[r2SCAN+rVV10 with HSE06 band edges] MgZnSe2 in P-4m2, Mn on Mg's site, an ordered alloy (remark: this method missed its lab check on levels): zero-phonon line for electron capture in charge state +1 = 2.61 eV, E_rel (e⁻ capture at q = +1) = 0.27 eV, average phonon energy for electron capture in charge state +1 = 25 meV, lower bound on the electron–phonon coupling strength (Huang–Rhys S) for electron capture at defect charge +1 = 10.9, classical barrier for nonradiative electron capture in the +1 charge state = 4.99 eV, luminescence band width at 300 K for capture of an electron by the defect with charge +1 = 0.29 eV